{"formula": "MnRu5Ga4", "sg": "P4/mmm", "xc": "PET-OMat-S (machine-learned potential)", "remark": "without LO-TO splitting", "highest zone-center phonon frequency [cm⁻¹]": 274}
{"formula": "LaYAgAl", "sg": "P4mm", "xc": "DFT (PBEsol)", "remark": "without LO-TO splitting", "highest zone-center phonon frequency [cm⁻¹]": 229}
{"formula": "MnCoPt2Ni2", "sg": "P2/m", "xc": "DFT (PBEsol)", "remark": "without LO-TO splitting", "highest zone-center phonon frequency [cm⁻¹]": 284}
{"formula": "CaLa5", "sg": "P4/mmm", "xc": "MACE-MPA-0 (machine-learned potential)", "remark": "without LO-TO splitting", "highest zone-center phonon frequency [cm⁻¹]": 135}
{"formula": "TiCo8", "sg": "I4/mmm", "xc": "DFT (PBEsol)", "remark": "without LO-TO splitting", "highest zone-center phonon frequency [cm⁻¹]": 273}
{"formula": "Sc3Co2Pd", "sg": "P4/mmm", "xc": "SevenNet-0 (machine-learned potential)", "remark": "without LO-TO splitting", "highest zone-center phonon frequency [cm⁻¹]": 207}
{"formula": "La2YNi2B2N3", "sg": "I4/mmm", "xc": "DFT (PBEsol)", "remark": "without LO-TO splitting", "highest zone-center phonon frequency [cm⁻¹]": 1003}
{"formula": "Zr3PdZn2", "sg": "P4/mmm", "xc": "DFT (PBEsol)", "remark": "without LO-TO splitting", "highest zone-center phonon frequency [cm⁻¹]": 194}
{"formula": "Mn2ZnGa", "sg": "Fm-3m", "xc": "DFT (PBEsol)", "remark": "without LO-TO splitting", "highest zone-center phonon frequency [cm⁻¹]": 262}
{"formula": "V3C2", "sg": "R-3c", "xc": "PET-OMat-S (machine-learned potential)", "remark": "without LO-TO splitting", "highest zone-center phonon frequency [cm⁻¹]": 703}
{"formula": "SrNiAs2", "sg": "Cmcm", "xc": "MACE-MPA-0 (machine-learned potential)", "remark": "without LO-TO splitting", "highest zone-center phonon frequency [cm⁻¹]": 210}
{"formula": "Co2Ge3", "sg": "C2/c", "xc": "DFT (PBEsol)", "remark": "without LO-TO splitting", "highest zone-center phonon frequency [cm⁻¹]": 327}
{"formula": "HfSbTe", "sg": "Immm", "xc": "DFT (PBEsol)", "remark": "without LO-TO splitting", "highest zone-center phonon frequency [cm⁻¹]": 228}
{"formula": "GaAl4P2As3", "sg": "I-4m2", "xc": "DFT (PBEsol)", "remark": "without LO-TO splitting", "highest zone-center phonon frequency [cm⁻¹]": 428}
{"formula": "Y2Ag2Sn", "sg": "P4/mbm", "xc": "DFT (PBEsol)", "remark": "without LO-TO splitting", "highest zone-center phonon frequency [cm⁻¹]": 191}
{"formula": "TaNiGa", "sg": "I4mm", "xc": "DFT (PBEsol)", "remark": "without LO-TO splitting", "highest zone-center phonon frequency [cm⁻¹]": 230}